Relaxed structures from a DFT study of the aqueous equilibrium [Co(H3SiO4)(H2O)5]²⁺ ⇌ [Co(H3SiO4)(OH)(H2O)4]⁺ + H⁺; ligand, in any protonation state: silicate

They can include metastable forms and fragments. Learned potentials proposed many of the starting structures.

A dissolved species (1 Co, 12 H, 9 O and 1 Si atoms, charge +1, singlet), relaxed in B3LYP-D4 in a continuum of water:
23
pbc="F F F"
Co 0.207 0.779 0.383
O 0.048 -0.181 -1.214
Si -0.282 -1.756 -1.244
O 0.835 -2.652 -0.44
O -0.451 -2.353 -2.759
O -1.778 -1.891 -0.524
O -0.516 2.335 -0.611
O 0.418 1.967 1.942
O 0.899 -0.647 1.351
O -1.587 0.329 0.944
O 2.009 1.236 -0.155
H -0.43 2.29 2.296
H 0.281 -0.852 2.07
H 0.085 3.101 -0.628
H 2.647 0.828 0.459
H -2.223 1.011 0.662
H 0.343 -2.494 -3.297
H -2.088 -2.755 -0.212
H 1.082 -2.122 0.363
H 0.839 1.483 2.676
H -1.864 -0.514 0.488
H -0.63 2.065 -1.54
H 2.156 0.792 -1.011

A dissolved species (1 Co, 12 H, 9 O and 1 Si atoms, charge +1, singlet), relaxed in B3LYP-D4 in a continuum of water:
23
pbc="F F F"
Co -0.523 0.702 -0.036
O 1.204 -0.012 -0.101
Si 1.497 -1.589 0.041
O 3.092 -1.957 0.009
O 0.957 -1.983 1.565
O 0.725 -2.479 -1.102
O -0.858 -0.021 1.726
O 0.305 2.306 0.784
O -0.227 1.421 -1.807
O -1.331 -0.777 -0.816
O -2.267 1.62 0.069
H -2.273 2.474 -0.399
H -0.799 0.954 -2.444
H -0.653 0.631 2.419
H -0.165 -2.054 -1.225
H -1.951 -1.157 -0.175
H 0.133 3.137 0.309
H 3.555 -1.945 -0.843
H 0.825 -2.913 1.806
H -0.25 -0.796 1.882
H 1.27 2.178 0.758
H -2.951 1.081 -0.368
H 0.685 1.18 -2.053

A dissolved species (1 Co, 12 H, 9 O and 1 Si atoms, charge +1, singlet), relaxed in B3LYP-D4 in a continuum of water:
23
pbc="F F F"
Co -0.529 0.657 -0.195
O 1.199 -0.057 -0.188
Si 1.478 -1.63 0.006
O 3.067 -2.019 -0.057
O 0.838 -1.977 1.509
O 0.789 -2.572 -1.146
O -0.909 0.021 1.586
O 0.26 2.298 0.594
O -0.19 1.264 -2.011
O -1.305 -0.868 -0.917
O -2.256 1.602 -0.257
H -2.9 1.062 -0.749
H 0.715 0.974 -2.231
H -0.657 0.689 2.248
H -0.107 -2.182 -1.313
H -1.91 -1.238 -0.255
H 0.013 3.129 0.152
H 3.655 -1.682 0.636
H 0.691 -2.9 1.768
H -0.335 -0.778 1.764
H 1.23 2.236 0.532
H -2.651 1.739 0.622
H -0.185 2.234 -2.099

A dissolved species (1 Co, 12 H, 9 O and 1 Si atoms, charge +1, singlet), relaxed in B3LYP-D4 in a continuum of water:
23
pbc="F F F"
Co -0.004 0.636 -0.578
O -0.865 -0.804 0.246
Si -0.213 -1.646 1.459
O 1.204 -2.352 0.935
O -1.162 -2.884 1.953
O 0.181 -0.668 2.712
O 1.518 -0.472 -1.027
O -0.852 0.032 -2.276
O -1.564 1.713 -0.198
O 0.762 1.273 0.99
O 0.842 2.12 -1.555
H 1.153 -3.218 0.501
H 2.361 0.015 -1.02
H -1.334 2.397 0.458
H -1.286 -0.818 -2.079
H 0.981 2.887 -0.972
H 1.726 1.295 0.884
H -2.061 -2.697 2.264
H -2.201 1.128 0.252
H 0.323 2.451 -2.31
H 0.446 0.208 2.314
H -1.567 0.621 -2.576
H 1.614 -1.217 -0.377

A dissolved species (1 Co, 12 H, 9 O and 1 Si atoms, charge +1, singlet), relaxed in B3LYP-D4 in a continuum of water:
23
pbc="F F F"
Co 0.3 -0.673 0.462
O -0.592 0.14 -0.952
Si -1.038 1.67 -1.204
O -0.582 2.193 -2.701
O -2.67 1.87 -1.326
O -0.453 2.63 -0.007
O 1.684 -1.153 -0.793
O 1.158 0.854 1.072
O 1.215 -1.694 1.882
O -0.707 -2.314 -0.024
O -1.104 -0.287 1.739
H 0.352 2.096 -2.936
H -3.197 1.678 -0.537
H 1.548 -0.628 -1.604
H 2.598 -0.986 -0.503
H 0.219 2.113 0.528
H 1.995 0.974 0.597
H 1.831 -1.09 2.334
H 1.757 -2.435 1.559
H -0.142 -3.091 -0.184
H -1.151 -2.131 -0.871
H -1.997 -0.344 1.357
H -1.024 0.61 2.111

A dissolved species (1 Co, 10 H, 8 O and 1 Si atoms, charge +1, singlet), relaxed in B3LYP-D4 in a continuum of water:
20
pbc="F F F"
Co 0.224 0.137 -0.305
O -0.599 -1.38 0.435
Si -1.462 -0.47 1.491
O -0.819 0.96 1.028
O -3.095 -0.598 1.361
O -1.272 -0.856 3.077
O 1.694 -0.062 0.945
O 1.21 -0.891 -1.686
O -1.241 0.327 -1.565
O 0.964 1.842 -0.969
H -3.482 -0.423 0.49
H -0.372 -0.84 3.433
H 2.557 0.194 0.573
H 1.785 -0.993 1.215
H 1.917 -1.454 -1.325
H 1.633 -0.348 -2.375
H -1.395 -0.499 -2.058
H -1.052 1.007 -2.237
H 0.908 2.538 -0.29
H 1.899 1.809 -1.239

A dissolved species (1 Co, 12 H, 9 O and 1 Si atoms, charge +1, singlet), relaxed in B3LYP-D4 in a continuum of water:
23
pbc="F F F"
Co 0.141 -0.658 0.498
O -1.054 0.17 -0.669
Si -0.883 1.603 -1.387
O -1.054 1.566 -3.02
O -2.073 2.663 -0.976
O 0.63 2.179 -1.04
O 1.557 -0.528 -0.824
O 0.612 0.957 1.287
O 1.31 -1.734 1.661
O -0.48 -2.369 -0.296
O -1.26 -0.823 1.819
H -0.441 1.011 -3.525
H -2.307 2.728 -0.038
H 1.619 0.404 -1.129
H 2.444 -0.755 -0.491
H 0.827 1.969 -0.085
H 1.414 0.83 1.818
H 0.916 -1.895 2.536
H 2.194 -1.365 1.835
H 0.245 -2.955 -0.573
H -0.971 -2.149 -1.107
H -2.131 -0.863 1.384
H -1.255 0.015 2.32

A dissolved species (1 Co, 12 H, 9 O and 1 Si atoms, charge +1, singlet), relaxed in B3LYP-D4 in a continuum of water:
23
pbc="F F F"
Co 0.475 0.647 0.572
O 0.94 -0.664 -0.68
Si -0.028 -1.702 -1.413
O -0.637 -2.945 -0.52
O 0.836 -2.412 -2.614
O -1.292 -0.802 -2.018
O -0.778 1.463 -0.738
O 0.095 2.098 1.849
O 1.643 -0.113 1.785
O -0.952 -0.455 1.282
O 1.889 1.762 -0.127
H 0.008 2.966 1.416
H 1.662 0.476 2.555
H -1.171 0.741 -1.297
H 2.698 1.534 0.369
H -0.638 -0.863 2.109
H 0.49 -3.219 -3.023
H -2.126 -1.23 -2.263
H -1.17 -2.695 0.25
H -0.716 1.98 2.373
H -1.777 0.017 1.496
H -1.522 1.923 -0.316
H 2.069 1.492 -1.047

A dissolved species (1 Co, 12 H, 9 O and 1 Si atoms, charge +1, quintet), relaxed in B3LYP-D4 in a continuum of water:
23
pbc="F F F"
Co -0.58 0.918 -0.287
O 0.285 -0.101 1.013
Si 1.038 -1.515 1.021
O -0.067 -2.631 0.525
O 2.275 -1.354 -0.063
O 1.587 -2.015 2.477
O 1.143 0.665 -1.563
O -2.257 1.209 0.988
O -1.313 1.893 -1.642
O 0.287 2.67 0.607
O -1.553 -0.872 -1.002
H -3.058 0.754 0.677
H 1.096 2.458 1.101
H -1.463 -0.983 -1.962
H 0.895 0.414 -2.468
H -2.278 2.001 -1.638
H 0.17 -3.565 0.417
H 2.848 -2.103 -0.288
H 2.352 -1.57 2.872
H -1.163 -1.681 -0.598
H 0.553 3.333 -0.052
H -2.511 2.141 1.093
H 1.714 -0.065 -1.228

A dissolved species (1 Co, 10 H, 8 O and 1 Si atoms, charge +1, quintet), relaxed in B3LYP-D4 in a continuum of water:
20
pbc="F F F"
Co 0.994 -0.495 -0.075
O -2.523 0.036 -0.346
Si -1.799 0.933 0.836
O -0.223 0.631 0.636
O -2.157 2.522 0.721
O -2.356 0.567 2.326
O 1.542 -2.191 0.165
O -0.397 -1.061 -1.596
O 2.029 0.443 -1.543
O 2.465 0.147 1.334
H -3.481 0.072 -0.488
H -1.909 2.998 -0.086
H -2.265 -0.343 2.649
H 0.955 -2.919 -0.099
H -1.307 -0.807 -1.305
H -0.427 -2.013 -1.785
H 1.887 0.132 -2.454
H 2.989 0.545 -1.423
H 3.326 -0.294 1.237
H 2.657 1.099 1.296

A dissolved species (1 Co, 10 H, 8 O and 1 Si atoms, charge +1, quintet), relaxed in B3LYP-D4 in a continuum of water:
20
pbc="F F F"
Co -0.088 -0.797 0.831
O 0.292 0.567 -2.414
Si -0.542 1.543 -1.375
O -0.448 0.789 0.05
O -2.12 1.698 -1.765
O 0.087 3.053 -1.365
O -0.757 -2.467 0.776
O 1.488 -0.626 2.091
O 1.349 -1.225 -0.689
O -1.4 -0.375 2.457
H -0.59 -3.002 -0.018
H -1.469 -1.102 3.1
H 1.046 3.163 -1.271
H 1.338 -0.816 3.033
H -2.374 2.274 -2.503
H 1.104 -0.72 -1.503
H -1.153 0.408 2.978
H 0.527 0.868 -3.305
H 2.315 -1.073 1.839
H 1.396 -2.16 -0.949

A dissolved species (1 Co, 10 H, 8 O and 1 Si atoms, charge +1, quintet), relaxed in B3LYP-D4 in a continuum of water:
20
pbc="F F F"
Co -0.104 -0.844 0.789
O 0.242 0.527 -2.417
Si -0.586 1.509 -1.378
O -0.488 0.76 0.048
O -2.163 1.667 -1.769
O 0.045 3.019 -1.374
O -0.876 -2.472 0.692
O 1.459 -0.75 2.072
O 1.238 -1.349 -0.762
O -1.411 -0.422 2.431
H -0.549 -3.042 -0.025
H -1.382 -1.094 3.134
H 1.004 3.128 -1.28
H 1.27 -0.91 3.013
H -2.417 2.242 -2.507
H 2.174 -1.198 -0.545
H -1.22 0.422 2.874
H 0.451 0.81 -3.32
H 2.273 -1.24 1.86
H 1.041 -0.764 -1.536

A dissolved species (1 Co, 10 H, 8 O and 1 Si atoms, charge +1, quintet), relaxed in B3LYP-D4 in a continuum of water:
20
pbc="F F F"
Co -0.106 -0.84 0.786
O 0.237 0.54 -2.418
Si -0.586 1.522 -1.375
O -0.496 0.763 0.047
O -2.162 1.694 -1.766
O 0.057 3.026 -1.362
O -0.869 -2.474 0.678
O 1.461 -0.737 2.064
O 1.243 -1.336 -0.764
O -1.413 -0.446 2.432
H -0.545 -3.028 -0.052
H -1.496 -1.196 3.046
H 1.017 3.129 -1.271
H 1.272 -0.879 3.008
H -2.41 2.283 -2.495
H 2.176 -1.172 -0.543
H -1.144 0.309 2.982
H 0.453 0.83 -3.317
H 2.27 -1.235 1.858
H 1.042 -0.753 -1.538

A dissolved species with 12 outer waters (1 Co, 36 H, 21 O and 1 Si atoms, charge +1, singlet), relaxed in B3LYP-D4 in a continuum of water:
59
pbc="F F F"
Co -0.999 0.4 0.157
O 0.669 -0.455 0.388
Si 0.89 -2.045 0.53
O 2.485 -2.435 0.527
O 0.217 -2.484 1.964
O 0.168 -2.863 -0.71
O -1.753 -0.535 1.687
O -0.365 1.865 1.312
O -0.288 1.361 -1.397
O -1.635 -0.986 -0.952
O -2.691 1.362 0.045
H -2.683 2.077 -0.642
H -0.446 0.824 -2.225
H -1.795 0.06 2.49
H -0.664 -2.349 -0.932
H -2.59 -1.095 -0.798
H -0.746 2.766 1.062
H 2.991 -2.139 -0.275
H 0.184 -3.451 2.201
H -1.177 -1.294 1.949
H 0.618 2.006 1.327
H -3.438 0.746 -0.174
H 0.698 1.423 -1.333
O -2.257 3.365 -1.711
H -2.765 3.618 -2.497
H -1.457 2.907 -2.031
O -1.619 1.194 3.702
H -2.421 1.716 3.863
H -1.096 1.716 3.057
O -0.761 -0.384 -3.331
H -1.256 -0.749 -2.537
H -1.419 -0.222 -4.024
O 3.545 -1.395 -1.778
H 2.833 -1.671 -2.413
H 4.377 -1.721 -2.153
O 1.375 5.18 0.616
H 1.783 4.308 0.828
H 1.726 5.418 -0.256
O 0.387 -5.118 2.459
H 1.322 -5.212 2.148
H 0.407 -5.344 3.401
O 2.4 1.036 -0.859
H 1.838 0.399 -0.326
H 3 0.44 -1.35
O -4.476 -0.578 -0.489
H -5.014 -0.875 0.261
H -5.097 -0.481 -1.229
O 1.365 -2.235 -3.177
H 0.977 -2.623 -2.361
H 0.714 -1.538 -3.408
O -1.223 4.283 0.725
H -0.34 4.707 0.599
H -1.61 4.193 -0.169
O 2.244 2.638 1.272
H 2.844 2.452 2.01
H 2.567 2.102 0.506
O 2.917 -5.061 1.372
H 3.645 -5.098 2.011
H 2.892 -4.125 1.067

A dissolved species with 12 outer waters (1 Co, 36 H, 21 O and 1 Si atoms, charge +1, quintet), relaxed in B3LYP-D4 in a continuum of water:
59
pbc="F F F"
Co -0.749 0.166 -0.417
O -0.192 -1.21 0.64
Si 0.523 -2.649 0.416
O -0.497 -3.544 -0.494
O 1.909 -2.426 -0.45
O 0.81 -3.382 1.846
O 0.927 -0.221 -1.802
O -2.411 0.64 0.744
O -1.249 1.411 -1.731
O 0.466 1.466 0.728
O -1.901 -1.379 -1.551
H -3.236 0.256 0.338
H 0.442 1.207 1.689
H -1.706 -1.232 -2.504
H 0.54 -0.437 -2.676
H -2.126 1.796 -1.573
H -0.162 -4.316 -1.027
H 2.662 -2.003 0.06
H 1.301 -2.83 2.507
H -1.532 -2.263 -1.321
H 0.227 2.43 0.675
H -2.551 1.63 0.834
H 1.42 -1.021 -1.5
O 2.72 1.928 -2.26
H 3.088 1.936 -1.351
H 2.13 1.145 -2.23
O 0.507 0.588 3.277
H -0.421 0.247 3.398
H 0.632 1.265 3.96
O -2 -0.385 3.288
H -2.233 -0.036 2.396
H -2.629 0.031 3.897
O -4.365 -0.602 -0.605
H -3.622 -1.068 -1.052
H -4.846 -1.29 -0.119
O 0.414 3.514 -2.249
H 1.3 3.081 -2.269
H -0.205 2.748 -2.155
O 2.177 -1.578 3.353
H 2.51 -1.746 4.247
H 1.597 -0.777 3.418
O 3.737 -1.203 1.059
H 3.623 -0.246 0.851
H 3.317 -1.313 1.941
O -0.161 4.048 0.313
H 0.111 4.013 -0.647
H 0.344 4.764 0.725
O -0.942 -0.253 -3.869
H -1.16 0.568 -3.369
H -1.137 -0.078 -4.802
O -2.688 3.262 1.016
H -1.823 3.646 0.733
H -3.348 3.643 0.417
O 0.405 -5.636 -1.898
H -0.221 -5.933 -2.578
H 1.213 -5.415 -2.39
O 3.229 1.46 0.455
H 3.583 2.1 1.09
H 2.25 1.485 0.576
